the reaction ZrI2* → ZrI* + I* on Si-terminated ZrSi2(021) (axes c < a < b) | rev-vdW-DF2 (remark: this method missed its lab check) | activation barrier from the adsorbed reactant 0.60 eV
decomposition of chemisorbed or physisorbed SiCl₂I to surface-bound SiClI and Cl on Ni/Si-terminated NiSi(111) | r2SCAN+rVV10//rev-vdW-DF2 (remark: the same calculation in rev-vdW-DF2 missed its lab check) | activation barrier from the adsorbed reactant 0.24 eV
dissociation of adsorbed RhF into adsorbed Rh and F on Rh(111) with 4.0 preadsorbed I atoms per nm², simulation cell of 1.01 nm² in the surface plane | r2SCAN+rVV10//rev-vdW-DF2 (remark: the same calculation in rev-vdW-DF2 missed its lab check on clean surfaces' barriers; the saddle has no imaginary mode on a rigid slab; the slab's lower magnetic state isn't used) | activation barrier from the adsorbed reactant 0.41 eV | reverse activation barrier from the separately adsorbed products 0.28 eV | energy of the transition state less that on the clean surface, both relative to the gas -0.17 eV
decomposition of chemisorbed or physisorbed CHCHCHC to surface-bound CHCHCC and H on Al/Ir-terminated IrAl(110) | RPBE//rev-vdW-DF2 | activation barrier from the adsorbed reactant 1.33 eV
reaction Ru(tmm)(CO)3* → Ru(tmm)(CO)2* + CO* on Ru/Si-terminated CsCl-type RuSi(110), tmm: trimethylenemethane | r2SCAN+rVV10//rev-vdW-DF2 (remark: the same calculation in rev-vdW-DF2 missed its lab check; the saddle is mainly another motion than the bond's breaking) | activation barrier from the adsorbed reactant 0.79 eV | energy of the transition state relative to the gas-phase reactant 0.17 eV
the reaction Al(CH3)2ClF* → Al(CH3)2Cl* + F* on Al-terminated Al3Ti(110) | r2SCAN+rVV10//rev-vdW-DF2 (remark: the same calculation in rev-vdW-DF2 missed its lab check) | activation barrier from the adsorbed reactant 1.19 eV
decomposition of chemisorbed or physisorbed CH₂OH to surface-bound CHOH and H on Si/Ti-terminated Ti₅Si₃(0001) | rev-vdW-DF2 (remark: this method missed its lab check; the program warned about an electronic state; the barrier may be too low, as DFT didn't follow the whole path) | activation barrier from the adsorbed reactant 1.01 eV
SiF(CH₃)₃* → Si(CH₃)₃* + F* on Mo(110) | r2SCAN+rVV10//rev-vdW-DF2 (remark: the same calculation in rev-vdW-DF2 missed its lab check) | activation barrier from the adsorbed reactant 0.58 eV | energy of the transition state relative to the gas-phase reactant -0.11 eV
elementary step CCHC(C)O* + * → CHC* + CCO* on Ru(101̄1) | rev-vdW-DF2 (remark: this method missed its lab check) | activation barrier from the adsorbed reactant 0.76 eV
bond scission in SiH₃CH₃* giving CH₃* and SiH₃* on C49-TiSi₂(021) terminated by Si atoms (lattice constants a < c < b) | r2SCAN+rVV10//rev-vdW-DF2 (remark: the same calculation in rev-vdW-DF2 missed its lab check) | activation barrier from the adsorbed reactant 1.51 eV | energy of the transition state relative to the gas-phase reactant 1.18 eV
CH₃N(CH₂)CH₃* → CH₃N(CH)CH₃* + H* on Co(0001) | r2SCAN+rVV10//rev-vdW-DF2 (remark: the same calculation in rev-vdW-DF2 missed its lab check) | activation barrier from the adsorbed reactant 0.69 eV
N atom transfer from adsorbed CH₃C(CH₂)(CH₃)N to the Si-terminated (112) surface of tetragonal WSi₂, leaving CH₃C(CH₂)CH₃* | rev-vdW-DF2 (remark: this method missed its lab check) | activation barrier from the adsorbed reactant 0.71 eV
elementary step SiHN(CH₃)₂* + * → SiN(CH₃)₂* + H* on CoSi₂(111) with Si termination | optB88-vdW//rev-vdW-DF2 (remark: the same calculation in rev-vdW-DF2 missed its lab check) | activation barrier from the adsorbed reactant 0.69 eV
CH₂NCH₂(ads) → CH₂N(ads) + CH₂(ads) on mixed-terminated (N/Ti) TiN(100) | rev-vdW-DF2 (remark: this method missed its lab check) | activation barrier from the adsorbed reactant 1.87 eV
(CH₃)₂NNH₂* → CH₃N(CH₂)NH₂* + H* on W(110) | RPBE//rev-vdW-DF2 | activation barrier from the adsorbed reactant 0.59 eV | energy of the transition state relative to the gas-phase reactant -0.12 eV
decomposition of adsorbed Mo(OH)Cl₄ to adsorbed MoCl₄ and OH over the Mo/N-terminated (001) surface of β-Mo₂N | rev-vdW-DF2 (remark: this method missed its lab check) | activation barrier from the adsorbed reactant 0.87 eV
Al(C₂H₅)F₂* → Al(C₂H₅)F* + F* step on the Al-terminated γ-TiAl(110) slab | rev-vdW-DF2 (remark: this method missed its lab check) | activation barrier from the adsorbed reactant 0.60 eV | energy of the transition state relative to the gas-phase reactant -1.37 eV
*(CH₃)₂NNH₂ → *CH₃N(CH₂)NH₂ + *H on Ir(111) predosed with fluorine to 11.6 atoms nm⁻², simulation cell of 1.03 nm² in the surface plane | optB88-vdW//rev-vdW-DF2 (remark: the same calculation in rev-vdW-DF2 missed its lab check on clean surfaces' barriers) | activation barrier from the adsorbed reactant 0.48 eV | energy of the transition state less that on the clean surface, both relative to the gas -2.52 eV
the reaction NHNH* → 2 NH* on Ni(111) | rev-vdW-DF2 (remark: this method missed its lab check) | activation barrier from the adsorbed reactant 0.46 eV | energy of the transition state relative to the gas-phase reactant -1.49 eV
MoSi₂(101̄1) surface reaction MoOI₃* → MoI₃* + O* (hexagonal crystal structure, Si-terminated slab) | r2SCAN+rVV10//rev-vdW-DF2 (remark: the same calculation in rev-vdW-DF2 missed its lab check; the surface itself rearranges; the saddle has no imaginary mode on a rigid slab) | activation barrier from the adsorbed reactant 0.50 eV
reaction Ta(CH3OH)N* → TaN* + CH3OH* on N-terminated ε-TaN(10-11) | optB88-vdW//rev-vdW-DF2 (remark: the same calculation in rev-vdW-DF2 missed its lab check; the barrier may be far too high, as the path may not begin at the reactant's lowest pose) | activation barrier from the adsorbed reactant 1.17 eV
the reaction SiCl2N(C(CH3)(NCH(CH3)2))(CH(CH3)2)* → iPr-amd* + SiCl2* on Ni-terminated δ-Ni2Si(100) (axes b < a < c), iPr-amd: N,N'-diisopropylacetamidinate | optB88-vdW//rev-vdW-DF2 (remark: the same calculation in rev-vdW-DF2 missed its lab check) | activation barrier from the adsorbed reactant 0.52 eV
splitting of AlH(CH₃)₂* into AlH(CH₃)* and CH₃* on the aluminum-terminated (100) face of RuAl already carrying 22.3 adsorbed ruthenium atoms per square nanometer, simulation cell of 1.07 nm² in the surface plane | RPBE//rev-vdW-DF2 (remark: a bond is so stretched that an adsorbate may be little more than its pieces; the program warned about an electronic state; an adsorbed state may be short-lived; it may split as it lands; the barrier may be far too high, as the path may not begin at the reactant's lowest pose; the layer is metastable; further bonds break past the saddle) | activation barrier from the adsorbed reactant 0.39 eV
the reaction OC(O)CFO* → CFC(O)O* + O* on Cu(111) | rev-vdW-DF2 (remark: this method missed its lab check) | activation barrier from the adsorbed reactant 2.39 eV
elementary step CH₂CHCH* + * → CHCHCH* + H* on θ-CuAl₂(001) with Al termination | RPBE//rev-vdW-DF2 | activation barrier from the adsorbed reactant 1.11 eV
surface reaction CH₂C(C)CHCHC(a) → CHCHC(a) + CH₂CC(a) on (Sc,Si)-terminated ScSi(010) in the c < a < b axis convention | RPBE//rev-vdW-DF2 | activation barrier from the adsorbed reactant 1.41 eV
TiSi(210) surface reaction CH₃NH* → CH₂NH* + H* (Si-terminated slab, cell edges b < c < a) | r2SCAN+rVV10//rev-vdW-DF2 (remark: the same calculation in rev-vdW-DF2 missed its lab check) | activation barrier from the adsorbed reactant 1.01 eV
reaction Ni(tmeda)* → Ni(CH3N(CH2)CH2CH2N(CH3)CH3)* + H* on Al/Ni-terminated NiAl(110), tmeda: tetramethylethylenediamine | RPBE//rev-vdW-DF2 (remark: the barrier may be too low, as DFT didn't follow the whole path) | activation barrier from the adsorbed reactant 1.02 eV
dissociation of adsorbed Ni(CH₂CHCH₂)₂ into adsorbed Ni(CH₂CHCH₂) and CH₂CHCH₂ on the Si-terminated NiSi₂(111) surface | r2SCAN+rVV10//rev-vdW-DF2 (remark: the same calculation in rev-vdW-DF2 missed its lab check) | activation barrier from the adsorbed reactant 0.15 eV | energy of the transition state relative to the gas-phase reactant -3.03 eV
elementary step C₂H₂_ad → 2 CH_ad on Si-terminated Mo₅Si₃(110) | RPBE//rev-vdW-DF2 | activation barrier from the adsorbed reactant 1.62 eV | energy of the transition state relative to the gas-phase reactant -0.45 eV
decomposition of chemisorbed or physisorbed AlHF to surface-bound AlH and F on Al/Rh-terminated RhAl(110) | RPBE//rev-vdW-DF2 (remark: a bond is so stretched that an adsorbate may be little more than its pieces) | activation barrier from the adsorbed reactant 1.45 eV
CCHCHCHCCC(ads) → CCHCHCHC(ads) + C2(ads) on mixed-terminated (Al/Co) CoAl(110) | RPBE//rev-vdW-DF2 | activation barrier from the adsorbed reactant 0.36 eV